Relaxed structures from a DFT study of Al on Zr's site next to Ga on Zr's site in ZrO2 (P21/c)

They can include metastable forms, forms that only their symmetry keeps from distorting, and reference structures, such as a clean host or a free molecule. Many lattices were held, and may come from another functional. Learned potentials proposed many of the starting structures, and made any amorphous part.

A supercell with the defect (1 Al, 1 Ga, 96 O and 46 Zr atoms, charge -1, net moment 1 μB), relaxed in HSE06:
144
Lattice="-4.2917 -10.4497 -5.2508 4.2917 -10.4497 5.2508 -11.1685 5.2249 5.2802" pbc="T T T"
Zr -3.376 -10.247 -3.713
O -4.941 -9.108 -2.738
O -4.496 -6.571 -2.474
O -4.525 -11.784 -2.411
O -2.603 -4.304 -1.861
O -2.613 -14.766 -1.841
O -7.766 -9.521 -1.841
O -2.599 -9.539 -1.824
Zr -6.078 -10.679 -1.481
Zr -6.043 -5.434 -1.509
Zr -3.815 -13.288 -1.078
Zr -3.811 -8.065 -1.089
Zr -8.971 -8.047 -1.091
O -2.095 -17.416 -0.799
O -7.286 -12.162 -0.759
O -2.102 -12.157 -0.767
O -12.448 -6.907 -0.756
O -7.263 -6.914 -0.766
O -2.104 -6.917 -0.764
O -0.23 -3.963 -0.174
O -0.231 -19.723 -0.138
O -5.372 -14.421 -0.116
O -0.223 -14.413 -0.127
O -10.536 -9.173 -0.123
O -5.37 -9.178 -0.108
O -0.208 -9.193 -0.117
O -10.532 -3.95 -0.105
O -5.358 -3.942 -0.12
O -10.09 -6.493 0.14
O -4.951 -11.731 0.174
O -4.931 -6.493 0.16
O -3.035 -13.975 0.8
O -3.026 -8.754 0.796
O -8.191 -8.743 0.779
O -13.366 -3.524 0.803
O -8.199 -3.516 0.814
O -3.024 -3.523 0.769
Zr -1.329 -18.079 1.115
Zr -6.539 -12.873 1.121
Zr -1.331 -12.844 1.119
Zr -11.672 -7.616 1.105
Zr -6.502 -7.606 1.124
Zr -1.321 -7.622 1.117
Zr -11.657 -2.384 1.113
Zr -6.5 -2.375 1.129
Zr -1.332 -2.372 1.14
Zr -4.242 -15.464 1.536
Zr 0.937 -15.436 1.506
Zr 0.971 -10.253 1.502
Zr -9.412 -10.224 1.531
Zr -4.248 -10.23 1.547
Zr -4.243 -4.982 1.54
Zr 0.925 -4.979 1.496
Zr -4.252 0.216 1.541
Zr -9.403 -5.007 1.551
O -2.536 -16.599 1.846
O -7.709 -11.366 1.85
O -7.715 -0.879 1.846
O -2.533 -11.362 1.858
O -12.827 -6.124 1.893
O -7.704 -6.141 1.878
O -2.538 -6.143 1.853
O -2.556 -0.913 1.884
O -5.805 -14.342 2.511
O -0.642 -14.329 2.499
O -10.98 -9.091 2.512
O -5.802 -9.1 2.512
O -0.572 -9.14 2.493
O -10.956 -3.854 2.526
O -5.807 -3.877 2.517
O -0.64 -3.892 2.497
O -5.815 1.355 2.498
O -5.371 -17.007 2.752
O -5.372 -11.797 2.783
O -0.176 -11.792 2.751
O -10.505 -11.707 2.791
O -10.503 -6.556 2.78
O -0.204 -6.602 2.763
O -5.372 -6.55 2.812
O -10.529 -1.283 2.78
O -5.38 -1.33 2.767
O 1.803 -9.655 3.334
O -3.469 -14.769 3.421
O -8.597 -14.731 3.42
O -8.625 -9.534 3.378
O -3.462 -9.534 3.417
O -3.45 -4.302 3.399
O -8.688 0.949 3.417
O -8.645 -4.346 3.453
Zr -6.95 -15.893 3.735
Zr -6.943 -10.685 3.739
Zr -1.768 -10.678 3.737
Zr -1.756 -5.466 3.73
Zr -6.975 -0.194 3.716
Zr -12.081 -10.673 3.756
Zr -12.067 -5.452 3.765
Zr -6.953 -5.49 3.805
Zr -12.096 -0.219 3.76
Zr -9.848 -13.304 4.149
Zr 0.539 -8.123 4.128
Zr -9.939 2.517 4.132
Zr -4.68 -13.285 4.171
Zr 0.54 -13.25 4.159
Zr -9.84 -8.086 4.161
Zr -4.702 -8.049 4.186
Zr -4.69 -2.864 4.18
Zr -9.83 -2.822 4.167
O -2.969 -12.159 4.481
O -8.147 -12.147 4.489
O 2.243 -12.107 4.49
O -8.123 -7.01 4.496
O -2.996 -6.904 4.492
O -8.14 -1.698 4.459
O -6.306 -9.173 5.118
O -1.065 -9.184 5.11
O -6.255 -4.009 5.138
O -10.957 -11.746 5.417
O -5.806 -11.707 5.4
O -0.633 -11.718 5.389
O -10.925 -6.512 5.411
O -0.626 -6.516 5.379
O -10.94 -1.279 5.413
O -5.805 -1.276 5.388
O -5.876 -6.623 5.51
O -10.868 3.84 5.613
O -8.99 -8.834 5.989
O -3.889 -8.771 6.009
O 1.276 -8.785 6.004
O -3.931 -3.561 6.042
O -9.046 -3.522 6.044
O -9.059 1.7 6.037
Al -7.389 -7.856 6.095
Zr -2.216 -7.597 6.357
Zr -7.346 -2.363 6.377
Zr -5.155 -10.152 6.801
O -8.4 -6.346 6.76
Zr -5.243 -5.062 6.852
O -8.566 -11.375 7.135
O -3.472 -6.184 7.142
O -8.563 -0.902 7.119
O -6.662 -8.849 7.629
O -6.598 -3.71 7.723
O -6.376 -6.235 8.316
Ga -7.834 -5.402 9.219
